Computed values

a-InGaO (In:Ga = 1:2), O atom (bonded to 3 In and 1 Ga; 3.09 Å from the defect) at an O vacancy with two H 3.5 and 4.1 Å away (charge 0; as two H on metals; the missing O was bonded to 1 In and 2 Ga; the metals nearest to the vacant site are Ga at 2.0 Å, In at 2.0 Å, Ga at 2.3 Å, In at 3.0 Å and In at 3.5 Å) by LAK on r2SCAN geometries (remark: such values missed their lab check; a learned potential made the glass) → electric quadrupole coupling constant C_Q of the O-17 nucleus 3.05 MHz
amorphous In-Zn oxide (In:Zn = 1:5), O atom (bonded to 1 In and 3 Zn; 3.83 Å from the defect) at an O vacancy (charge 0; the missing O was bonded to 2 In and 2 Zn; nearest metals In at 1.5 Å, Zn at 2.0 Å, In at 2.5 Å, Zn at 2.5 Å and Zn at 3.3 Å) by r2SCAN meta-GGA (remark: such values missed their lab check; a learned potential made the glass; includes a lasting rearrangement of the glass) → electric quadrupole coupling constant C_Q of the O-17 nucleus -1.35 MHz, asymmetry parameter η of the electric field gradient tensor 0.52
amorphous In-Ga-Zn oxide (In:Ga:Zn = 1:4:1), O atom (bonded to 3 Ga; 3.19 Å from the defect) at an O vacancy holding one H (charge +1; as H on metal; the missing O was bonded to 1 In, 1 Ga and 1 Zn; nearest metals Ga at 1.9 Å, In at 2.2 Å, Zn at 2.2 Å, Ga at 3.4 Å and Ga at 3.6 Å) by LAK on r2SCAN geometries (remark: such values missed their lab check; a learned potential made the glass) → electric quadrupole coupling constant C_Q of the O-17 nucleus 5.70 MHz
a-InGaO (In:Ga = 1:1), O atom (bonded to 2 In and 2 Ga; 3.32 Å from the defect) at an O vacancy holding one H (charge +1; as H on metal; the missing O was bonded to 1 In and 2 Ga; nearest metals Ga at 1.6 Å, In at 2.1 Å, Ga at 2.1 Å, In at 3.5 Å and Ga at 3.7 Å) by LAK on r2SCAN geometries (remark: such values missed their lab check; a learned potential made the glass; the sign means little, as η is near 1) → electric quadrupole coupling constant C_Q of the O-17 nucleus -2.43 MHz
a-InZnO (In:Zn = 2:1), O atom (bonded to 4 In; 2.76 Å from the defect) at an O vacancy holding one H (charge -1; as H on metal; the missing O was bonded to 3 In; nearest metals In at 1.8 Å, In at 2.0 Å, In at 3.0 Å, In at 3.5 Å and Zn at 3.5 Å) by LAK on r2SCAN geometries (remark: such values missed their lab check; a learned potential made the glass; it may ionize in a larger cell; metals trap two of the electrons, and in HSE06 such forms are almost never as stable as charge +1; includes a lasting rearrangement of the glass) → electric quadrupole coupling constant C_Q of the O-17 nucleus -1.55 MHz
amorphous In-Ga-Zn-O (In:Ga:Zn = 3:2:1), O atom (bonded to 2 In and 1 Ga; 2.84 Å from the defect) at an O vacancy holding one H (charge -1; as H on metal; the missing O was bonded to 2 In and 2 Ga; nearest metals Ga at 1.6 Å, Ga at 1.7 Å, In at 2.5 Å, In at 2.9 Å and In at 3.5 Å) by LAK on r2SCAN geometries (remark: such values missed their lab check; a learned potential made the glass; metals trap two of the electrons, and in HSE06 such forms are almost never as stable as charge +1; includes a lasting rearrangement of the glass) → electric quadrupole coupling constant C_Q of the O-17 nucleus 3.40 MHz
a-GaZnO (Ga:Zn = 2:1), O atom (bonded to 2 Ga and 1 Zn at 1.85 to 1.91 Å), defect-free, quenched sample 6 by LAK on r2SCAN geometries (remark: such values missed their lab check; a learned potential made the glass) → electric quadrupole coupling constant C_Q of the O-17 nucleus 5.14 MHz
non-crystalline InGaZnO4 formed by cooling at 270 kelvin per picosecond, O atom (bonded to 2 In and 1 Ga; 3.28 Å from the defect) at an O vacancy with one H 4.0 Å away (charge -1; as H on metal; the missing O was bonded to 2 In and 1 Ga; the metals nearest to the vacant site are Zn at 1.7 Å, In at 2.0 Å, In at 2.5 Å, Zn at 3.0 Å and Ga at 3.5 Å) by LAK on r2SCAN geometries (remark: such values missed their lab check; a learned potential made the glass; it may ionize in a larger cell; metals trap two of the electrons, and in HSE06 such forms are almost never as stable as charge +1) → electric quadrupole coupling constant C_Q of the O-17 nucleus 5.21 MHz
a-InZnO (In:Zn = 1:2), O atom (bonded to 1 In and 2 Zn at 1.92 to 2.15 Å), defect-free, quenched sample 7 by r2SCAN with semicore states (remark: such values missed their lab check; a learned potential made the glass) → electric quadrupole coupling constant C_Q of the O-17 nucleus 4.47 MHz
a-InGaO (In:Ga = 1:5), O atom (bonded to 1 In and 2 Ga; 3.25 Å from the defect) at interstitial H (charge +1; as a hydroxyl; nearest metals Ga at 2.4 Å, Ga at 2.6 Å, Ga at 2.7 Å, In at 2.8 Å and In at 2.9 Å) by r2SCAN meta-GGA (remark: such values missed their lab check; a learned potential made the glass) → electric quadrupole coupling constant C_Q of the O-17 nucleus 5.05 MHz, asymmetry parameter η of the electric field gradient tensor 0.79
amorphous In-Ga-Zn-O (In:Ga:Zn = 1:2:1), O atom (bonded to 1 Ga and 3 Zn; 3.49 Å from the defect) at an O vacancy (charge +2; the missing O was bonded to 2 Ga and 2 Zn; nearest metals Ga at 2.1 Å, Zn at 2.2 Å, Zn at 2.5 Å, Ga at 2.6 Å and Ga at 3.4 Å) by r2SCAN meta-GGA (remark: such values missed their lab check; a learned potential made the glass; the sign means little, as η is near 1) → electric quadrupole coupling constant C_Q of the O-17 nucleus -1.90 MHz, asymmetry parameter η of the electric field gradient tensor 0.97
a-InZnO (In:Zn = 1:3), O atom (bonded to 4 Zn; 3.94 Å from the defect) at an O vacancy (charge 0; the missing O was bonded to 3 In and 1 Zn; nearest metals In at 1.8 Å, In at 2.0 Å, Zn at 2.5 Å, In at 2.7 Å and In at 3.5 Å) by HSE06 on r2SCAN geometries (remark: such values missed their lab check; a learned potential made the glass; it may ionize in a larger cell) → electric quadrupole coupling constant C_Q of the O-17 nucleus 2.39 MHz
a-InZnO (In:Zn = 5:1), O atom (bonded to 3 In and 1 Zn; 2.40 Å from the defect) at interstitial H (charge -1; as H on metal; nearest metals In at 1.9 Å, In at 1.9 Å, In at 2.3 Å, In at 3.0 Å and Zn at 3.6 Å) by r2SCAN meta-GGA (remark: such values missed their lab check; a learned potential made the glass; usually not the lowest form at this charge) → electric quadrupole coupling constant C_Q of the O-17 nucleus -2.25 MHz, asymmetry parameter η of the electric field gradient tensor 0.88
amorphous Ga-Zn oxide (Ga:Zn = 5:1), O atom (bonded to 3 Ga; 3.07 Å from the defect) at an O vacancy holding one H (charge +1; as H on metal; the missing O was bonded to 3 Ga; nearest metals Ga at 1.9 Å, Ga at 2.0 Å, Ga at 2.1 Å, Ga at 3.0 Å and Ga at 3.5 Å) by LAK on r2SCAN geometries (remark: such values missed their lab check; a learned potential made the glass) → electric quadrupole coupling constant C_Q of the O-17 nucleus 2.16 MHz
amorphous In-Ga-Zn-O (In:Ga:Zn = 2:3:1), O atom (bonded to 1 In, 1 Ga and 1 Zn at 1.84 to 2.06 Å), defect-free, quenched sample 4 by r2SCAN with semicore states (remark: such values missed their lab check; a learned potential made the glass) → electric quadrupole coupling constant C_Q of the O-17 nucleus 5.59 MHz
a-GaZnO (Ga:Zn = 1:2), O atom (bonded to 2 Ga and 1 Zn at 1.83 to 1.93 Å) (the lower in coupling of 2 such), defect-free, quenched sample 3 by r2SCAN with semicore states (remark: such values missed their lab check; a learned potential made the glass) → electric quadrupole coupling constant C_Q of the O-17 nucleus 4.71 MHz